Ru2ZnBa3O9 (P63/mmc, no. 194), at 300 K
functional: r2SCAN
50% thermal conductivity accumulation frequency at 100 nm grain size: 63 1/cm
90% thermal conductivity accumulation frequency at 100 nm grain size: 267 1/cm

Y3TaO7 (P-1), at 300 K
functional: r2SCAN
50% thermal conductivity accumulation frequency at 100 nm grain size: 68 1/cm
90% thermal conductivity accumulation frequency at 100 nm grain size: 335 1/cm

Zn2Al3CrO8 (R-3m), at 600 K
functional: r²SCAN+U
50% thermal conductivity accumulation frequency at 100 nm grain size: 123 1/cm
90% thermal conductivity accumulation frequency at 100 nm grain size: 329 1/cm

ZrO2 (Pnma, no. 62), at 600 K
functional: r2SCAN
50% thermal conductivity accumulation frequency at 100 nm grain size: 109 1/cm
90% thermal conductivity accumulation frequency at 100 nm grain size: 366 1/cm

FeMgGeO4 (Imma, no. 74), at 600 K
functional: r²SCAN+U
50% thermal conductivity accumulation frequency at 100 nm grain size: 113 1/cm
90% thermal conductivity accumulation frequency at 100 nm grain size: 272 1/cm

CoSrOSe (P63mc, no. 186), at 600 K
functional: r2SCAN
50% thermal conductivity accumulation frequency at 100 nm grain size: 76 1/cm
90% thermal conductivity accumulation frequency at 100 nm grain size: 146 1/cm

Al12CaSi4O27 (P-3, no. 147), at 600 K
functional: r2SCAN
50% thermal conductivity accumulation frequency at 100 nm grain size: 147 1/cm
90% thermal conductivity accumulation frequency at 100 nm grain size: 419 1/cm

Co6SrO11 (P63/mmc, no. 194), at 300 K
functional: r²SCAN+U
50% thermal conductivity accumulation frequency at 100 nm grain size: 131 1/cm
90% thermal conductivity accumulation frequency at 100 nm grain size: 354 1/cm

TiMg3SrN4 (Cm, no. 8), at 600 K
functional: r2SCAN
50% thermal conductivity accumulation frequency at 100 nm grain size: 141 1/cm
90% thermal conductivity accumulation frequency at 100 nm grain size: 385 1/cm

NbAg3Te2S2 (Cmm2, no. 35), at 300 K
functional: r²SCAN+rVV10
50% thermal conductivity accumulation frequency at 100 nm grain size: 26 1/cm
90% thermal conductivity accumulation frequency at 100 nm grain size: 52 1/cm

V2Ni2SrO8 (R-3, no. 148), at 300 K
functional: r²SCAN+U
50% thermal conductivity accumulation frequency at 100 nm grain size: 119 1/cm
90% thermal conductivity accumulation frequency at 100 nm grain size: 380 1/cm

Ba2CuUO6 (I4/m), at 300 K
functional: r2SCAN
50% thermal conductivity accumulation frequency at 100 nm grain size: 103 1/cm
90% thermal conductivity accumulation frequency at 100 nm grain size: 475 1/cm

FeLa3O6 (Cmc21, no. 36), at 300 K
functional: r²SCAN+U
50% thermal conductivity accumulation frequency at 100 nm grain size: 56 1/cm
90% thermal conductivity accumulation frequency at 100 nm grain size: 190 1/cm

Au2NiGeO4 (P2/m, no. 10), at 600 K
functional: r²SCAN+U
50% thermal conductivity accumulation frequency at 100 nm grain size: 91 1/cm
90% thermal conductivity accumulation frequency at 100 nm grain size: 272 1/cm

K2NiF4-type CoLaSrO4 (I4mm, no. 107), at 300 K
functional: r²SCAN+U
50% thermal conductivity accumulation frequency at 100 nm grain size: 99 1/cm
90% thermal conductivity accumulation frequency at 100 nm grain size: 299 1/cm

CrMnLaSr3O8 (Amm2, no. 38), at 600 K
functional: r²SCAN+U
50% thermal conductivity accumulation frequency at 100 nm grain size: 78 1/cm
90% thermal conductivity accumulation frequency at 100 nm grain size: 390 1/cm

Sc2Cu2Ge4O13 (P21/m, no. 11), at 300 K
functional: r2SCAN
50% thermal conductivity accumulation frequency at 100 nm grain size: 68 1/cm
90% thermal conductivity accumulation frequency at 100 nm grain size: 258 1/cm

AuAsSe (Cm), at 600 K
functional: r²SCAN+rVV10
50% thermal conductivity accumulation frequency at 100 nm grain size: 50 1/cm
90% thermal conductivity accumulation frequency at 100 nm grain size: 81 1/cm

Al4P6S18 (C2, no. 5), at 300 K
functional: r²SCAN+rVV10
50% thermal conductivity accumulation frequency at 100 nm grain size: 59 1/cm
90% thermal conductivity accumulation frequency at 100 nm grain size: 96 1/cm

CaBiB2O6 (R-3, no. 148), at 300 K
functional: r2SCAN
50% thermal conductivity accumulation frequency at 100 nm grain size: 72 1/cm
90% thermal conductivity accumulation frequency at 100 nm grain size: 199 1/cm

Zn3P2S8 (P-4n2, no. 118), at 300 K
functional: r2SCAN
50% thermal conductivity accumulation frequency at 100 nm grain size: 48 1/cm
90% thermal conductivity accumulation frequency at 100 nm grain size: 79 1/cm

YLaO2Te (I4mm, no. 107), at 300 K
functional: r2SCAN
50% thermal conductivity accumulation frequency at 100 nm grain size: 85 1/cm
90% thermal conductivity accumulation frequency at 100 nm grain size: 387 1/cm

AgPS2 (R-3, no. 148), at 300 K
functional: r2SCAN
50% thermal conductivity accumulation frequency at 100 nm grain size: 25 1/cm
90% thermal conductivity accumulation frequency at 100 nm grain size: 40 1/cm

Ba2Cu2ThSe5 (C2/m), at 300 K
functional: r²SCAN+rVV10
50% thermal conductivity accumulation frequency at 100 nm grain size: 41 1/cm
90% thermal conductivity accumulation frequency at 100 nm grain size: 78 1/cm

PtPd2MgO6 (Cmmm, no. 65), at 600 K
functional: r2SCAN
50% thermal conductivity accumulation frequency at 100 nm grain size: 102 1/cm
90% thermal conductivity accumulation frequency at 100 nm grain size: 381 1/cm

FeTeS (Pmn21, no. 31), at 600 K
functional: r2SCAN
50% thermal conductivity accumulation frequency at 100 nm grain size: 95 1/cm
90% thermal conductivity accumulation frequency at 100 nm grain size: 179 1/cm

WZn2CaN4 (Pmn21, no. 31), at 300 K
functional: r2SCAN
50% thermal conductivity accumulation frequency at 100 nm grain size: 73 1/cm
90% thermal conductivity accumulation frequency at 100 nm grain size: 155 1/cm

Sc11Ge10 (I4/mmm, no. 139), at 300 K
functional: r2SCAN
50% thermal conductivity accumulation frequency at 100 nm grain size: 53 1/cm
90% thermal conductivity accumulation frequency at 100 nm grain size: 149 1/cm

sodalite-type Al3Li4Ge3O12Br, at 600 K
functional: r2SCAN
50% thermal conductivity accumulation frequency at 100 nm grain size: 53 1/cm
90% thermal conductivity accumulation frequency at 100 nm grain size: 151 1/cm

AlLi3F6 (Pna21, no. 33), at 300 K
functional: r2SCAN
50% thermal conductivity accumulation frequency at 100 nm grain size: 72 1/cm
90% thermal conductivity accumulation frequency at 100 nm grain size: 224 1/cm

Na2KBN2 (I4/mmm, no. 139), at 300 K
functional: r2SCAN
50% thermal conductivity accumulation frequency at 100 nm grain size: 116 1/cm
90% thermal conductivity accumulation frequency at 100 nm grain size: 235 1/cm

IrCs2Te3O12 (C2/m, no. 12), at 300 K
functional: r2SCAN
50% thermal conductivity accumulation frequency at 100 nm grain size: 84 1/cm
90% thermal conductivity accumulation frequency at 100 nm grain size: 266 1/cm